DFT results

formula; case; functional; remark; factor by which the reverse reaction is faster with hydrogen than with deuterium at 125 °C; factor by which the reverse reaction is faster with hydrogen than with deuterium at 400 °C
a Si dangling bond (backed by two O and one Si) near the interface of SiO2 on Si0.75Ge0.25(110) strained to Si; 1.4 Å into the amorphous SiO2 from interface 1, total charge 0, reaction: Si• + H2S → Si-SH + H; r2SCAN + harmonic transition-state theory; "one path at one site in one model; the bonds that change differ from those named; the released atom ends up bonded, not free; may include a change elsewhere in the stack; only H's modes are counted; no tunnelling; not checked against measurements"; 2.4; 1.8
Ga dangling bond (two As and one O neighbours) near the interface of Al2O3 on Ga-terminated GaAs(001); 0.8 Å into the GaAs from interface 1, the upper cation-terminated (001) face of GaAs against Al2O3, total charge 0, reaction: among the atoms of Ga• + HF, a step that breaks As-Ga, Al-O and F-H and forms Al-F; r2SCAN + harmonic transition-state theory; "one path at one site in one model; a more direct path may be much lower; only H's modes are counted, with one too many at the saddle; no tunnelling; not checked against measurements"; 1.7; 1.3
O vacancy near the amorphous SiO2/β-Ga2O3(-201) interface; 0.9 Å into the β-Ga2O3 from interface 2, total charge +1, reaction: H in the O vacancy → the vacancy + H on a nearby anion; r2SCAN + harmonic transition-state theory; "one path at one site in one model; the products have a lower arrangement; only H's modes are counted; no tunnelling; not checked against measurements"; 4.8; 2.6
a Si dangling bond (backed by one Ge, one O and one Si) near the interface of SiO2 on Si0.5Ge0.5(001) strained to Si; 0.7 Å into the Si0.5Ge0.5 from interface 2, total charge 0, reaction: Si-H + HF → Si-F + H2; r2SCAN + harmonic transition-state theory; "one path at one site in one model; the products have a lower arrangement; only H's modes are counted; no tunnelling; not checked against measurements"; 1.9; 2.0